Computed values

r2SCAN+rVV10 run on OH-terminated α-cristobalite SiO2(101) with 4.9 single Si-OH groups per nm², band of the Si-O stretch of OH bonded to Mo and Si (one mode per cell) at the reacting site after the step O-MoOCl3* + H → O-MoOCl2* + HCl (earlier: MoOCl4 binds at O-H and loses Cl as HCl), 1.6 nm² cell (remark: the product may have lower forms) finished: bond length averaged over the stretching bonds = 1.675 angstrom, Cartesian force constant of the bonded pair projected onto the bond axis = 19.0 eV/Å²